- an O vacancy near the interface of orthorhombic HfO2(100) on amorphous SiO2, 0.3 Å into the orthorhombic HfO2 from interface 1, total charge 0, reaction: the O vacancy + H2 → 2 H on its cations: HISS (remark: one path at one site in one model; the bonds that change differ from those named; not checked against measurements) energy change from the isolated neutral site and gaseous H$_{2}$ to the initial state 0.17 eV, energy at the top of the minimum-energy path relative to the unreacted neutral site and isolated H$_{2}$ 1.64 eV, final-state energy relative to the isolated neutral site and gas-phase H$_{2}$ -0.41 eV
- bixbyite Y$_{2}$O$_{3}$(111) fluorinated to 9.3 F nm⁻², etch step *YF3 + HF(g) → *YF3-F + H (on 1 O), where F is shared with Y (HF splitting its H-F bond), 1.94 nm² cell: transition-state theory on RPBE//r2SCAN+rVV10 (remark: not checked against measurements; the surface has many forms, and lower ones may exist) log₁₀[r(1 Torr, 250 °C)/s⁻¹] for reaction from the gas phase (r per free site) -4.3, log₁₀[r(1 Torr, 600 °C)/s⁻¹] for reaction from the gas phase (r per free site) -1.4, log10 of the rate constant in s⁻¹ for reaction from the adsorbed state at 25 °C -5.9, log10 of the rate constant in s⁻¹ for reaction from the adsorbed state at 250 °C 2.2, log10 of the rate constant in s⁻¹ for reaction from the adsorbed state at 600 °C 6.5
- second transition state in the aqueous cleavage of the Si-O bond of SiF3-OHf(OH)3 (a cluster model of a silicate of Hf) by HF with H3O⁺, 3 further explicit waters, etchant at 1 mol/L, its parts already together, associative path; at this point: 2 H transfers: B3LYP-D4/C-PCM interatomic distance r(Si-O) for the bond to the departing group 1.653 Å, unsigned wavenumber of the imaginary mode 547 1/cm
- h-BN (P6$_{3}$/mmc), aluminum-for-boron substitution neighboring a carbon-for-boron substitution, at the measured lattice, charge -1: DFT (r2SCAN) avg. Bader charge (2 B sites, 3.6 Å from defect center) 2.21 e, Bader atomic charge at a single N site (distance to defect centre: 3.7 Å) -2.21 e, Bader atomic charge at a single B site (distance to defect centre: 4.2 Å) 2.22 e, Bader atomic charge at a single B site (distance to defect centre: 4.4 Å) 2.21 e
- Si(OCH$_{3}$)(OSiH$_{3}$)$_{3}$ + H$_{3}$PO$_{4}$ = Si(OCH$_{3}$)(OSiH$_{3}$)$_{2}$(OP(O)(OH)$_{2}$) + SiH$_{3}$(OH) (aqueous, forward reaction), undissociated molecules at 1 mol/L in pure water, no explicit solvent: ωB97M-V/C-PCM//B3LYP-D4 (remark: checked against only a few measurements) Gibbs free energy of reaction at 25 °C 10.0 kJ/mol
- cleavage of the Ge–Ge bond in Ge(GeH$_{3}$)(OH)F-GeH$_{3}$ (Ge cluster model) by HF in aqueous solution, 3 further explicit waters, etchant at 1 mol/L, an alternative to the lowest path found, associative path: ωB97M-V/SMD//B3LYP-D4 (remark: this method missed its lab check; ωB97M-V's barriers for Ge and SiGe are far above those from measured etch rates) Δ‡G at 25 °C (greatest increase from the reactants or any preceding local minimum) 142.2 kJ/mol
- Si (Fd$\bar{3}$m), Cl_i at the core of the undissociated 60° dislocation, Burgers vector 1/2⟨110⟩, line along ⟨110⟩, glide plane (111), core structure: glide set, with a 5/7 ring and its core atoms paired along the line, one defect per 15.4 Å of line: dielectric-dependent r2SCAN hybrid on r2SCAN geometries (remark: the same calculation in r2SCAN missed its lab check) segregation energy to the dislocation for charge state +1, sign chosen so that positive means attraction 2.52 eV
- tantalum nitride TaN (P$\bar{6}$m2), lithium diffusion by exchange with a vacancy, on Ta's site, paired with a vacancy of Ta: optB86b-vdW on r2SCAN geometries (remark: the same calculation in r2SCAN missed its lab check; a structure wasn't relaxed in its final electronic state) activation energy of diffusion at a fixed vacancy concentration 2.15 eV
- rutile GeO$_{2}$ (P4$_{2}$/mnm), cadmium-for-germanium substitution, in its lowest form at each charge: hybrid DFT (HSE06) (remark: the supercell may bias an open shell's anisotropy; not checked against measurements) defect level E(-1/-2) − E$_{v}$, hydrostatic strain with ΔV/V₀ = -1.5% 1.515 eV, defect level E(-1/-2) − E$_{v}$, hydrostatic strain with ΔV/V₀ = +1.5% 1.398 eV, CTL (-1/-2) referenced to the valence band edge, -2% in-plane biaxial strain on (001) 1.497 eV, CTL (-1/-2) referenced to the valence band edge, +2% in-plane biaxial strain on (001) 1.434 eV, CTL (-1/-2) referenced to the valence band edge at -1% strain, uniaxial loading along [100] 1.467 eV, CTL (-1/-2) referenced to the valence band edge at +1% strain, uniaxial loading along [100] 1.458 eV
- 4H-SiC, native carbon interstitial neighboring a native carbon interstitial, in its lowest form at each charge: DFT (r2SCAN) (remark: not checked against measurements) lowest principal value of the force dipole tensor at defect charge q = 0 (positive when it dilates the crystal) 12.3 eV, intermediate principal elastic dipole component, charge 0 (sign convention: positive = expansive) 16.7 eV, P$_{1}$ in the 0 charge state (elastic dipole principal values ordered P$_{1}$ ≥ P$_{2}$ ≥ P$_{3}$, positive for dilatation of the crystal) 64.3 eV
- (110) surface of diamond covered with hydrogen except at the reaction site, reaction Cl* + H* → HCl(g) (recombinative desorption) at two bonded surface atoms (C-Cl and C-H), 1.07 nm² cell: RPBE//r2SCAN+rVV10 (remark: r2SCAN+rVV10 missed its lab check on barriers; a higher saddle may lie on the way; the saddle may be that of another motion) activation barrier 1.76 eV, reverse activation barrier measured from the adsorbed final state 0.02 eV, overall reaction barrier, maximum energy rise from any state to a subsequent state, including product desorption 1.76 eV
- the reaction Ru(dmbd)(CO)3* → Ru(CO)3* + dmbd* on Al-terminated RuAl(100) precovered with 22.3 Ru per nm², 1.61 nm² cell, dmbd: 2,3-dimethylbutadiene: r2SCAN+rVV10//rev-vdW-DF2 (remark: the same calculation in rev-vdW-DF2 missed its lab check on clean surfaces' barriers; may include the slab's own magnetism; an adsorbed state may be short-lived; it may split as it lands; the surface itself rearranges; the layer rearranges into a higher form than its reference, and a lower one may exist; the search may have missed a lower arrangement of the layer; no saddle was found on the path) energy barrier of the proposed pathway from the adsorbed reactant 0.20 eV